With r²SCAN, we obtain for a neutral Sc vacancy (6-fold site) in Sc3BC3 (P4/mmm) (28-atom cell) an electronic DOS in a window of about ±0.4 eV centered on the Fermi energy of 0.200 states/eV per atom.
Calculations on Te-site I (ITe) in hexagonal Sc10Sb3Te3 (No. 189) (substitution level 1/6) with AM05 yield an electronic DOS in a window of about ±0.4 eV centered on the Fermi energy of 0.838 states/eV per atom.
With BEEF-vdW, we obtain for Cu-site Cd (CdCu) in tetragonal GaCuPt2Sr (No. 119) (substitution level 1/5) an electronic DOS in a window of about ±0.4 eV centered on the Fermi energy of 0.416 states/eV per atom.
Calculations on Mn-site vanadium in tetragonal Pd5MnS (No. 123) (substitution level 1/4) with optPBE-vdW yield an electronic DOS in a window of about ±0.4 eV centered on the Fermi energy of 0.574 states/eV per atom, a spin polarization ratio near the Fermi energy of 25.38 %, a total spin magnetic moment of the cell of 15.71 μ_B and a largest local magnetic moment (spin contribution) of 4.064 μ_B.
With HSE06, we obtain for tetragonal ZnRu2Cr (No. 123) an electronic DOS in a window of about ±0.4 eV centered on the Fermi energy of 0.394 states/eV per atom, an arithmetic mean of the Voigt and Reuss shear moduli of 108.6 GPa, a VRH Young's modulus of 282.9 GPa, a second-order elastic constant C11 of 363.3 GPa, a second-order elastic constant C12 of 216.7 GPa and a second-order elastic constant C13 of 176.3 GPa.
With SOGGA11, we obtain for Al substituting for Mg (9-fold site) in Mg2AuGa2 (C2/m) (1 in 12) an electronic DOS in a window of about ±0.4 eV centered on the Fermi energy of 0.300 states/eV per atom.
With r²SCAN, we obtain for Fe-site Os (OsFe) in delta-Al3FeSi2 (No. 60) (substitution level 1/4) an electronic DOS in a window of about ±0.4 eV centered on the Fermi energy of 0.241 states/eV per atom.
With PBEsol+SOC, we obtain for a neutral Ir-on-Ti antisite in Ti2IrAl3 (P63/mmc) (36-atom cell) an electronic DOS in a window of about ±0.4 eV centered on the Fermi energy of 0.862 states/eV per atom, a total spin magnetic moment of the cell of 1.313 μ_B, a largest local magnetic moment (spin contribution) of 0.136 μ_B and a largest absolute orbital contribution to an atom's magnetic moment of 0.006 μ_B.
With HSE06, we obtain for tetragonal ZnNi3Y2Ge4 (No. 115) an electronic DOS in a window of about ±0.4 eV centered on the Fermi energy of 0.296 states/eV per atom.
Calculations on a neutral Bi antisite on the Pt site (BiPt) (next to 4 Bi and 8 Pt) in tetragonal BiPt6Mg (No. 123) (32-atom supercell) with HSEsol yield an electronic DOS in a window of about ±0.4 eV centered on the Fermi energy of 0.467 states/eV per atom.
Calculations on orthorhombic Pt4RuCr (No. 38) with r²SCAN (remark: doubtful) yield an electronic DOS in a window of about ±0.4 eV centered on the Fermi energy of 0.987 states/eV per atom, a spin polarization ratio near the Fermi energy of 37.64 %, a largest local magnetic moment (spin contribution) of 3.198 μ_B and a mixing energy relative to CrRu5 and CrPt5 in the P-62m structure of -20.66 meV atom⁻¹.
Calculations on Zn-site Ga (GaZn) in tetragonal Ni2ZnSe4 (No. 141) (substitution level 1/4) with PBEsol yield an electronic DOS in a window of about ±0.4 eV centered on the Fermi energy of 0.589 states/eV per atom.
With HSE06, we obtain for tetragonal Al2Mn2LaC (No. 123) an electronic DOS in a window of about ±0.4 eV centered on the Fermi energy of 0.298 states/eV per atom, a spin polarization ratio near the Fermi energy of 12.04 % and a largest local magnetic moment (spin contribution) of 3.013 μ_B.
With PBEsol, we obtain for orthorhombic Al5InSc6 (No. 71) an electronic DOS in a window of about ±0.4 eV centered on the Fermi energy of 0.550 states/eV per atom.
Calculations on orthorhombic Ta5B2P (No. 69) with PBEsol+SOC yield an electronic DOS in a window of about ±0.4 eV centered on the Fermi energy of 0.211 states/eV per atom.
With GAM, we obtain for Ga-site Tl (TlGa) in tetragonal Ga2Zn2Sc (No. 139) (substitution level 1/10) an electronic DOS in a window of about ±0.4 eV centered on the Fermi energy of 0.305 states/eV per atom.
Calculations on Zn-site Mg (MgZn) in tetragonal AlGaZn2Ca (No. 119) (substitution level 1/10) with r²SCAN yield an electronic DOS in a window of about ±0.4 eV centered on the Fermi energy of 0.330 states/eV per atom.
With HSE06+D3(BJ), we obtain for hexagonal W2N3 an electronic DOS in a window of about ±0.4 eV centered on the Fermi energy of 0.263 states/eV per atom.
With r²SCAN+SOC, we obtain for monoclinic GaNi2La2 (No. 15) an electronic DOS in a window of about ±0.4 eV centered on the Fermi energy of 0.695 states/eV per atom.
With SG4, we obtain for Pd4Au3Al (Fmmm) (remark: doubtful: the average over energy may be far from the value at the Fermi level itself, and can even change the other way) an electronic DOS in a window of about ±0.4 eV centered on the Fermi energy of 0.335 states/eV per atom.
With SG4, we obtain for W-site Al (AlW) (next to 6 Se) in orthorhombic W3NbS2Se6 (No. 44) (substitution level 1/6) an electronic DOS in a window of about ±0.4 eV centered on the Fermi energy of 0.528 states/eV per atom.
Calculations on orthorhombic NiCuCo3Ru3 (No. 25) with PBEsol yield an electronic DOS in a window of about ±0.4 eV centered on the Fermi energy of 1.281 states/eV per atom, a spin polarization ratio near the Fermi energy of -13.14 %, a largest local magnetic moment (spin contribution) of 1.473 μ_B and a mixing energy relative to Ru3Co3Cu2 and Ru3Co3Ni2 in the Pmm2 structure of 4.034 meV atom⁻¹.
Calculations on N-site C (CN) in cubic Co8N (No. 225) (substitution level 1/4) with r²SCAN+rVV10 yield an electronic DOS in a window of about ±0.4 eV centered on the Fermi energy of 0.850 states/eV per atom, a spin polarization ratio near the Fermi energy of -65.85 %, a total spin magnetic moment of the cell of 54.36 μ_B and a largest local magnetic moment (spin contribution) of 2.114 μ_B.
Calculations on a hexagonal TiPo(11-20) slab (No. 194) (3.7 Å thick layer) with HSE06 yield an electronic DOS in a window of about ±0.4 eV centered on the Fermi energy of 0.885 states/eV per atom.